DFT results

Q: What does r²SCAN give for Zr9Pt11 (I4/m)?
A: The states at the Fermi level per eV per atom of its element (Zr 4d) is 0.78 and the states at the Fermi level per eV per atom of its element (Pt 5d) is 0.19.

Task: estimate the r²SCAN result for Sr2MgPt4Al3 (P-4m2).
Answer: interband ε2 (3 eV) 5.7 and interband ε2 (5 eV) 4.8

Q: What does r²SCAN+U give for CaFe2O4 (calcium ferrite) (I4_1/amd)?
A: The electron density of states mass is 18 m_e, the effective density of conduction states at 300 K is 1.9e+21 per cm³, the distance to the next conduction band of its spin is 0.00 eV, the hole mass is 7.5 m_e, the hole density of states mass is 12 m_e and the effective density of valence states at 300 K is 1e+21 per cm³.

Task: estimate the r²SCAN result for NaLiB4O7 (Fdd2).
Answer: mean Bader basin volume (Na) 8.2 Å³, mean Bader basin volume (Li) 3.2 Å³, mean Bader basin volume (B) 1.4 Å³ and mean Bader basin volume (O) 14.6 Å³

Q: What does r²SCAN+rVV10 give for RbPbYO3 (P21/m)?
A: The electron density of states mass is 1.9 m_e, the effective density of conduction states at 300 K is 6.8e+19 per cm³, the distance to the next conduction band is 0.04 eV, the hole mass is 2.7 m_e, the hole density of states mass is 4.5 m_e and the effective density of valence states at 300 K is 2.4e+20 per cm³.

Q: What does r²SCAN give for Ba2InGe (Amm2)?
A: The magnetic moment is 0.14 μB per atom.

Q: What does r²SCAN give for NbFeRu2 (Fm-3m)?
A: The site moments (Nb) is -0.04 μB, the site moments (Fe) is 3.47 μB and the site moments (Ru) is 0.72 μB.

Q: What does r²SCAN give for BaScSi (P4/nmm) (remark: metallic, and in good metals electrons carry most of the heat)?
A: The electronic thermal conductivity by Wiedemann Franz at 300 K is 8.4 W/(m K), the bulk over shear modulus is 2.04, the longitudinal sound speed is 4.04 km/s, the transverse sound speed is 2.20 km/s, the mean sound speed is 2.45 km/s, the Debye temperature is 237 K and the minimum lattice thermal conductivity is 0.49 W/(m K).

Task: estimate the r²SCAN result for MgGa2GeN4 (I-42m).
Answer: r2SCAN gap without the coupling 2.62 eV

Task: estimate the r²SCAN result for Sc2HfCo9 (R-3m).
Answer: quadrupole coupling size (Hf) 1752 MHz and highest NQR line (Hf) 375 MHz

Q: What does r²SCAN give for Sc3ZnO (Cmcm)?
A: The bulk modulus is 102 GPa.

Q: What does r²SCAN give for Nb4Rh5Zn (P4/mmm)?
A: The volume is 15.2 Å³ per atom.

Q: What does r²SCAN give for C26H18Cl6FeN10S2 (P-1)?
A: The r2SCAN gap without the coupling is 1.39 eV.

Q: What does r²SCAN give for ordered SrGa0.75Al0.25 (Pmm2)?
A: The bulk modulus is 32 GPa.

Task: estimate the r²SCAN+rVV10 shifted to the HSE06 gap result for C17H13NO2 (P2_1).
Answer: refractive index at 589 nm (at 37° from a) 1.76, refractive index at 589 nm (along b) 2.14 and refractive index at 589 nm (at 49° from c) 2.26

Task: estimate the r²SCAN result for MgAu2Ga3 (Immm).
Answer: colour CIELAB (L*) 86, colour CIELAB (a*) 0.00, colour CIELAB (b*) 0.00 and colour CIELAB (C*) 1